First-principles data

[MoO<sub>3</sub>(H<sub>3</sub>SiO<sub>4</sub>)]− in water, tetrahedral, singlet, ligand bound by 1 O, protonated at O ×3; ligand, in any protonation state: silicate | ωB97M-V/SMD//B3LYP-D4 with 12 explicit outer waters | intrinsic atomic orbital charge summed over the explicit outer waters -0.13 e
alpha-quartz silicon(IV) oxide, H interstitial, charge 0, spin 1/2, about C2 symmetry, nucleus: Si with 4 O at 1.61 Å, 3.62 Å from the atom with the most spin, mean of 2 alike | HSE06 (remark: this charge is never the stable one) | spin-up minus spin-down electron count in the atom's Voronoi cell 0.002 electrons | N<sub>p</sub>↑ − N<sub>p</sub>↓ in the atom's PAW sphere 0.001 electrons | d-orbital spin population in the atom's PAW sphere 0.001 electrons
substitutional Ru on Si sites at the (011) twin boundary of C54-TiSi<sub>2</sub>, replacing Si at 1.1 Å from the GB plane, one solute per 1.13 nm² of boundary, axes chosen so that a < b < c | r²SCAN (remark: not checked against measurements) | segregation energy relative to a substitutional site in bulk TiSi<sub>2</sub> (negative = favorable segregation) -0.61 eV
bond-scission step CH<sub>3</sub>C(O)<sub>2</sub>CHC(CH<sub>3</sub>)O(a) → acac(a) + O(a) on the Mo(111) slab, acac: acetylacetonate | harmonic transition-state theory on rev-vdW-DF2 (remark: this method missed its lab check on barriers) | decadic logarithm of the forward rate coefficient in s⁻¹ at 200 °C 9.4 | decadic logarithm of the forward rate coefficient in s⁻¹ at 300 °C 10.1 | decadic logarithm of the forward rate coefficient in s⁻¹ at 400 °C 10.6 | lg(k<sub>rev</sub>/s⁻¹) at 300 °C, site-normalised, unit coverages 2.5
aqueous Si-N scission with HF as the etching species (Si(OH)<sub>3</sub>-NHSi(CH<sub>3</sub>)<sub>3</sub> cluster for SiCN), 3 added explicit waters, c(etchant) = 1 mol/L, along the associative path | B3LYP-D4/C-PCM (remark: this method missed its lab check; ωB97M-V's Si-N barriers are far below those from measured etch rates) | ΔG at 25 °C from the lower to the upper of the two points defining the ωB97M-V barrier 28.5 kJ mol⁻¹
I elimination from cyclo[CH(SiI<sub>3</sub>)CHCHCHCH]* to give cyclo[CH(SiI<sub>2</sub>)CHCHCHCH]* + I* on the Si-terminated (112) face of tetragonal MoSi<sub>2</sub> | optB88-vdW//rev-vdW-DF2 (remark: not checked against measurements; the surface itself rearranges) | reaction energy for separately adsorbed reactants and products -1.26 eV
hafnium(IV) oxide [No. 29], Lu-on-Hf substitution, total magnetization (μB): 2 for q = +1, 1 for q = 0 | HSE06 (remark: the same atoms are lower as another defect; such values missed their lab check) | effective phonon energy ħΩ in charge state +1, along the +1/0 configuration coordinate 25 meV | Franck–Condon relaxation energy in charge state 0 after a vertical transition from charge state +1 1.32 eV | Huang–Rhys factor in charge state 0, starting from the geometry of charge state +1 40 | effective phonon energy ħΩ in charge state 0, along the +1/0 configuration coordinate 29 meV
IGZO [No. 160], Er-on-Ga substitution, ordered structure, neutral defects, concentration 1 × 10²⁰ cm⁻³, directionally averaged | r2SCAN + T-matrix and Boltzmann transport (remark: this method missed its lab check; the real, disordered material conducts heat much less well) | lattice thermal conductivity (T = 300 K, boundary mean free path Λ<sub>b</sub> = 20 nm) 4.99 W/m·K | lattice thermal conductivity (T = 300 K, boundary mean free path Λ<sub>b</sub> = 100 nm) 8.33 W/m·K | lattice thermal conductivity (T = 300 K, boundary mean free path Λ<sub>b</sub> = 1000 nm) 13.9 W/m·K